Within HSE06@PBE, the GaAl$_5$N$_6$ (10$\bar{1}$0) surface in P31m (9.4-Å-thick slab) is found to have an ionization potential of 6.76 eV.